Task: estimate the hybrid DFT (HSE06) result for ordered CdS₀.₇₅Se₀.₂₅ in Pm, No. 6.
Answer: total energy with respect to the Pmn21-ordered phase 2.047 meV per atom

Task: estimate the RPA@r2SCAN result for MgHF in Ima2, No. 46.
Answer: total energy with respect to the Pmn21-ordered phase -3.455 meV per atom

Task: estimate the DFT-PBEsol result for Pb₃SnS₄ in P4/mmm, No. 123 (P4/mmm site ordering) (remark: doubtful: the cells may differ in a second way, such as a distortion that only some of them made, so their differences needn't come from the stated change).
Answer: total energy with respect to the Pmn21-ordered phase 1.667 meV per atom

Task: estimate the MS0 result for SnSSe in Cmc2₁, No. 36 (remark: doubtful: it includes the strain energy of another functional's geometry).
Answer: total energy with respect to the Pmn21-ordered phase 8.926 meV per atom

Q: What does DFT (LDA) give for Cu₃AsS₄ in Pc, No. 7 (remark: doubtful: it includes the strain energy of another functional's geometry)?
A: The total energy with respect to the Pmn21-ordered phase is 66.97 meV per atom.